First-principles data

Ca2CrTaO6 (space group C2/m) was studied in r²SCAN (remark: not the ground state), where its a equals 9.418 angstrom, its unit-cell edge length b equals 5.478 angstrom and its c lattice constant equals 5.479 angstrom.
Within r²SCAN, a neutral In-site vacancy (V<sub>In</sub>) in Ba<sub>9</sub>In<sub>4</sub> (space group P-1) (cell size N<sub>atoms</sub> = 26) is found to have a mean outward NN displacement Δr around the defect of 0.113 angstrom and a maximum host-atom displacement of 0.302 angstrom.
Within LDA, an isolated sheet of HfPtSe<sub>2</sub>Te<sub>2</sub> (space group Cm) (3L) is found to have a mean density of states in a window of roughly ±0.2 eV centred on E<sub>F</sub> of 0.213 states/eV per atom.
Within r²SCAN, a Gd dopant on an Y site (Gd<sub>Y</sub>) (12-fold site) in Y<sub>3</sub>Cu<sub>4</sub>Si<sub>4</sub> (space group C2/m) (on 1 of 9 sublattice sites) is found to have a mean density of states in a window of roughly ±0.4 eV centred on E<sub>F</sub> of 0.225 states/eV per atom, a spin polarization near E<sub>F</sub> of -1.29 %, a net μ<sub>spin</sub> per cell of 7.069 μ_B and a maximum spin magnetic moment on a single atom of 7.108 μ_B.
Within HSE06+D3(BJ), Ti<sub>2</sub>Sn<sub>3</sub>Se<sub>10</sub> (space group P-1) is found to have a mean density of states in a window of roughly ±0.4 eV centred on E<sub>F</sub> of 0.218 states/eV per atom.
Within MACE-MPA-0 (machine-learned potential), WPd<sub>2</sub>Au<sub>2</sub> (space group Cm) is found to have a bulk modulus of 200 GPa.
FeNi5 (space group Cmmm) was studied in MACE-MPA-0 (machine-learned potential) (remark: without LO-TO splitting), where its top zone-centre optical mode equals 263 1/cm.
the Sc<sub>2</sub>HfIn<sub>3</sub>(110) surface (space group P4/mmm) (film 6.7 angstroms in thickness) was studied in r²SCAN, where its E<sub>vac</sub> − E<sub>F</sub> equals 3.92 eV.